DFT results

1. Sc₃FeO₆ (Cmc2₁): PET-OMat-S (machine-learned potential) (remark: not the ground state) lowest optical phonon frequency at Γ (imaginary shown as negative) 90.99 cm-1
2. Ca2TiBiO6 (R3): MACE-MPA-0 (machine-learned potential) lowest optical phonon frequency at Γ (imaginary shown as negative) 139.1 cm-1
3. TaSi₃CGe₃ (P3m1): PET-OMAD-S (machine-learned potential) lowest optical phonon frequency at Γ (imaginary shown as negative) 51.10 cm-1
4. Cs₂Ca₂PAs (P4mm): DFT-PBEsol lowest optical phonon frequency at Γ (imaginary shown as negative) 45.01 cm-1
5. Al₄P₃As (R3m): DFT (LDA) lowest optical phonon frequency at Γ (imaginary shown as negative) 70.13 cm-1
6. Mg3Pd3P4 (P-43m): MACE-MPA-0 (machine-learned potential) lowest optical phonon frequency at Γ (imaginary shown as negative) 69.32 cm-1
7. Sc2S2Se (R3m): rev-vdW-DF2 lowest optical phonon frequency at Γ (imaginary shown as negative) 77.79 cm-1
8. CrAl5 (P-62m): SevenNet-0 (machine-learned potential) lowest optical phonon frequency at Γ (imaginary shown as negative) 111.0 cm-1
9. BeNa2GeO4 (I-4): SevenNet-0 (machine-learned potential) lowest optical phonon frequency at Γ (imaginary shown as negative) 127.8 cm-1
10. Sn₃Pb₂Si (P3m1): PET-OMAD-S (machine-learned potential) lowest optical phonon frequency at Γ (imaginary shown as negative) 13.68 cm-1
11. Au₅Mn₂Sb (I4/mmm): SevenNet-0 (machine-learned potential) lowest optical phonon frequency at Γ (imaginary shown as negative) -42.05 cm-1
12. B20 FeSi, at a pressure of 8 GPa: DFT-PBEsol lowest optical phonon frequency at Γ (imaginary shown as negative) 220.2 cm-1
13. Ti₄Al₃ (P6/mmm): DFT-HSE06 lowest optical phonon frequency at Γ (imaginary shown as negative) 154.9 cm-1
14. V₄C₂AsSe (P6̄m2): MACE-MPA-0 (machine-learned potential) lowest optical phonon frequency at Γ (imaginary shown as negative) 97.31 cm-1
15. MgFeRh₄Al₂ (P4/mmm): DFT-PBEsol lowest optical phonon frequency at Γ (imaginary shown as negative) 138.8 cm-1
16. C₁₆H₈Br₂N₂O₂ (P2₁/c): r²SCAN+D3(BJ) lowest optical phonon frequency at Γ (imaginary shown as negative) 41.91 cm-1
17. Fe2MnNi (Fm-3m): DFT-HSE06 lowest optical phonon frequency at Γ (imaginary shown as negative) 165.5 cm-1
18. C₆H₈N₂O₂ (P2₁/c), at a pressure of 2 GPa: HSE06+D3(BJ) lowest optical phonon frequency at Γ (imaginary shown as negative) 59.33 cm-1
19. SnSi₇ (I4̄2m): DFT-PBEsol lowest optical phonon frequency at Γ (imaginary shown as negative) 101.7 cm-1
20. CSi7 (I-42m): DFT-r2SCAN lowest optical phonon frequency at Γ (imaginary shown as negative) 184.1 cm-1
21. Sr2Mg2ZnGa3Si4 (Cm): PET-OMat-S (machine-learned potential) lowest optical phonon frequency at Γ (imaginary shown as negative) 71.70 cm-1
22. Ba₂GeO₂S₂ (P2₁/m): MACE-MPA-0 (machine-learned potential) lowest optical phonon frequency at Γ (imaginary shown as negative) 38.14 cm-1
23. SnS2, sheet: DFT (LDA) lowest optical phonon frequency at Γ (imaginary shown as negative) 200.5 cm-1
24. VMoB₂ (Amm2): PET-OMat-S (machine-learned potential) lowest optical phonon frequency at Γ (imaginary shown as negative) 242.0 cm-1
25. BaRu₂SbP (I4mm): DFT-PBEsol lowest optical phonon frequency at Γ (imaginary shown as negative) 85.49 cm-1
26. AuBF₅ (P4/n): rVV10 lowest optical phonon frequency at Γ (imaginary shown as negative) 28.30 cm-1
27. AlGa (R3̄m), biaxial ε∥ = -1%, (0001) plane: MACE-MPA-0 (machine-learned potential) lowest optical phonon frequency at Γ (imaginary shown as negative) 77.74 cm-1
28. Nb₂Ti₄Co₃ (P3̄m1): SevenNet-l3i5 (machine-learned potential) lowest optical phonon frequency at Γ (imaginary shown as negative) 50.83 cm-1
29. Nb2TaVSn4Sb4 (I4mm): PET-OMat-S (machine-learned potential) lowest optical phonon frequency at Γ (imaginary shown as negative) 54.09 cm-1
30. Ti3In5 (Pmmm): PET-OMat-S (machine-learned potential) lowest optical phonon frequency at Γ (imaginary shown as negative) 72.36 cm-1
31. CaCu₂Zn₃O₆ (P31m): DFT-PBEsol lowest optical phonon frequency at Γ (imaginary shown as negative) 78.66 cm-1
32. SnPtO₄ (I4₁md): DFT-PBEsol lowest optical phonon frequency at Γ (imaginary shown as negative) -54.42 cm-1